Computed values

r2SCAN meta-GGA predicts that the (100) surface of In2AlN2As (space group Imm2) (3.7 Å film) has an average distance from each atom to its closest neighbor of 1.979 Å, a separation of the film's two opposite outermost atomic planes of 4.108 Å and a min. internuclear distance of 1.781 Å.
DFT (PBEsol) gives a film with its surfaces parallel to the (110) planes of CuAu3Hf2 (about 7 Å thick, with Pd for the outermost Au) an average distance from each atom to its closest neighbor of 2.698 Å, a thickness t measured between outermost atomic centres of 4.860 Å and a nearest-neighbour separation between a substitutional atom and the host film of 2.618 Å.
r2SCAN meta-GGA gives a (100)-oriented Cu3Ba2O5 surface (space group Cmmm, #65) (5.9 Å film) an average distance from each atom to its closest neighbor of 2.023 Å, a separation of the film's two opposite outermost atomic planes of 4.219 Å and a min. internuclear distance of 1.832 Å.
HSE06 hybrid DFT gives a (11-20)-oriented Sr2AsCl surface (space group R-3m, #166) (6.7 Å film) an average distance from each atom to its closest neighbor of 3.005 Å, a separation of the film's two opposite outermost atomic planes of 4.667 Å and a min. internuclear distance of 2.969 Å.
DFT (PBEsol) predicts that the (100) surface of La2Rh2Bi (space group P4/mbm) (3.8 Å film) has an average distance from each atom to its closest neighbor of 2.651 Å, a separation of the film's two opposite outermost atomic planes of 2.583 Å and a min. internuclear distance of 2.633 Å.
DFT (PBEsol) gives a (101)-oriented Fe2GdB2 surface (space group I4/mmm, #139) (10.0 Å film) an average distance from each atom to its closest neighbor of 2.119 Å, a separation of the film's two opposite outermost atomic planes of 8.682 Å and a min. internuclear distance of 1.905 Å.
r2SCAN meta-GGA gives the (110) surface of Mg2Hf2Ti (space group I4/mmm) (6.4 Å film) an average distance from each atom to its closest neighbor of 2.938 Å, a separation of the film's two opposite outermost atomic planes of 4.324 Å and a min. internuclear distance of 2.818 Å.
r2SCAN meta-GGA gives a (010)-oriented Pd5Pt surface (space group C2/m, #12) (16.5 Å film) an average distance from each atom to its closest neighbor of 2.714 Å, a separation of the film's two opposite outermost atomic planes of 15.04 Å and a min. internuclear distance of 2.676 Å.
DFT (PBEsol) predicts that a (100)-oriented PdLaSb2 surface (space group P4/nmm, #129) (6.7 Å film) has an average distance from each atom to its closest neighbor of 2.887 Å, a separation of the film's two opposite outermost atomic planes of 4.808 Å and a min. internuclear distance of 2.607 Å.
DFT (PBEsol) predicts that a film with its surfaces parallel to the (11-20) planes of Zn2Au4YMg (about 9 Å thick, with Ag for the outermost Au) has an average distance from each atom to its closest neighbor of 2.700 Å, a thickness t measured between outermost atomic centres of 7.022 Å and a nearest-neighbour separation between a substitutional atom and the host film of 2.667 Å.
r2SCAN meta-GGA predicts that a (001)-oriented WNbB surface (space group Cmcm, #63) (6.3 Å film) has an average distance from each atom to its closest neighbor of 2.203 Å, a separation of the film's two opposite outermost atomic planes of 4.693 Å and a min. internuclear distance of 1.785 Å.
r2SCAN meta-GGA predicts that a (110)-oriented MnCrVTi surface (space group P4mm, #99) (8.2 Å film) has an average distance from each atom to its closest neighbor of 2.419 Å.
r2SCAN meta-GGA gives the (10-10) surface of BaSr (space group P-3m1) (11.0 Å film) an average distance from each atom to its closest neighbor of 4.285 Å, a separation of the film's two opposite outermost atomic planes of 9.061 Å and a min. internuclear distance of 4.203 Å.
r2SCAN meta-GGA predicts that a (11-20)-oriented SrKSb surface (space group P6_3/mmc, #194) (11.5 Å film) has an average distance from each atom to its closest neighbor of 3.389 Å, a separation of the film's two opposite outermost atomic planes of 8.924 Å and a min. internuclear distance of 3.219 Å.
r2SCAN meta-GGA predicts that a (100)-oriented AuPdSrAs2 surface (space group P4/nmm, #129) (8.9 Å film) has an average distance from each atom to its closest neighbor of 2.664 Å, a separation of the film's two opposite outermost atomic planes of 6.976 Å and a min. internuclear distance of 2.444 Å.
r2SCAN meta-GGA gives a (11-20)-oriented Ir3Ru surface (space group R-3m, #166) (12.1 Å film) an average distance from each atom to its closest neighbor of 2.618 Å, a separation of the film's two opposite outermost atomic planes of 10.61 Å and a min. internuclear distance of 2.550 Å.
r2SCAN meta-GGA gives a (100)-oriented NiFeHf6 surface (space group I4/mmm, #139) (8.9 Å film) an average distance from each atom to its closest neighbor of 2.682 Å, a separation of the film's two opposite outermost atomic planes of 6.683 Å and a min. internuclear distance of 2.540 Å.
r2SCAN meta-GGA gives the (110) surface of Hf4CuZn3 (space group P4/mmm) (9.1 Å film) an average distance from each atom to its closest neighbor of 2.770 Å, a separation of the film's two opposite outermost atomic planes of 7.023 Å and a min. internuclear distance of 2.637 Å.
DFT (PBEsol) predicts that a (100) film of PdZrAs2 (about 8 Å thick (on the ordered crystal's own axes), with Pt for the outermost Pd) has an average distance from each atom to its closest neighbor of 2.574 Å, a thickness t measured between outermost atomic centres of 6.631 Å and a nearest-neighbour separation between a substitutional atom and the host film of 2.422 Å.
r2SCAN meta-GGA predicts that a (110)-oriented AlAs surface (12.1 Å film) has an average distance from each atom to its closest neighbor of 2.437 Å, a separation of the film's two opposite outermost atomic planes of 10.47 Å and a min. internuclear distance of 2.417 Å.
r2SCAN meta-GGA predicts that a (100)-oriented AlIn4As5 surface (space group I-4, #82) (9.5 Å film) has an average distance from each atom to its closest neighbor of 2.610 Å, a separation of the film's two opposite outermost atomic planes of 8.373 Å and a min. internuclear distance of 2.480 Å.
r2SCAN meta-GGA predicts that the (010) surface of InBiS2 (space group C2/m) (3.7 Å film) has an average distance from each atom to its closest neighbor of 2.537 Å, a separation of the film's two opposite outermost atomic planes of 2.508 Å and a min. internuclear distance of 2.444 Å.
r2SCAN meta-GGA predicts that the (110) surface of Ta3V2C5 (space group I4/mmm) (6.5 Å film) has an average distance from each atom to its closest neighbor of 2.088 Å, a separation of the film's two opposite outermost atomic planes of 4.546 Å and a min. internuclear distance of 1.964 Å.
DFT (PBEsol) gives a (111)-oriented Mn surface (space group Pm-3n, #223) (6.6 Å film) (remark: doubtful) an average distance from each atom to its closest neighbor of 2.289 Å, a separation of the film's two opposite outermost atomic planes of 6.331 Å and a min. internuclear distance of 2.231 Å.
r2SCAN meta-GGA predicts that the (10-10) surface of YGa3Al2 (space group P-3m1) (15.7 Å film) has an average distance from each atom to its closest neighbor of 2.688 Å, a separation of the film's two opposite outermost atomic planes of 14.51 Å and a min. internuclear distance of 2.507 Å.
r2SCAN meta-GGA predicts that a (001)-oriented PbSr2 surface (space group Pnma, #62) (5.0 Å film) has an average distance from each atom to its closest neighbor of 3.245 Å, a separation of the film's two opposite outermost atomic planes of 2.825 Å and a min. internuclear distance of 3.245 Å.
r2SCAN meta-GGA gives a (11-20)-oriented InV4C2As surface (space group P-6m2, #187) (7.6 Å film) an average distance from each atom to its closest neighbor of 2.149 Å, a separation of the film's two opposite outermost atomic planes of 6.980 Å and a min. internuclear distance of 1.894 Å.
r2SCAN meta-GGA predicts that the (010) surface of TiAg2Cu3Al4 (space group Cm) (8.3 Å film) has an average distance from each atom to its closest neighbor of 2.523 Å, a separation of the film's two opposite outermost atomic planes of 6.660 Å and a min. internuclear distance of 2.392 Å.
HSE06 hybrid DFT predicts that a (010)-oriented GaVO3 surface (space group Cmcm, #63) (12.1 Å film) (remark: not the ground state) has an average distance from each atom to its closest neighbor of 1.867 Å, a separation of the film's two opposite outermost atomic planes of 10.30 Å and a min. internuclear distance of 1.823 Å.
r2SCAN meta-GGA predicts that a (10-10)-oriented Sc2SiTe surface (space group R-3m, #166) (6.8 Å film) has an average distance from each atom to its closest neighbor of 2.692 Å, a separation of the film's two opposite outermost atomic planes of 6.500 Å and a min. internuclear distance of 2.503 Å.
HSE06 hybrid DFT gives the (100) surface of Cd2HgS2Te (space group I-4m2) (4.3 Å film) an average distance from each atom to its closest neighbor of 2.516 Å, a separation of the film's two opposite outermost atomic planes of 4.793 Å and a min. internuclear distance of 2.453 Å.
HSE06 hybrid DFT predicts that a (10-10)-oriented Zn2CdS2Se surface (space group P6_3mc, #186) (6.8 Å film) has an average distance from each atom to its closest neighbor of 2.351 Å, a separation of the film's two opposite outermost atomic planes of 5.313 Å and a min. internuclear distance of 2.219 Å.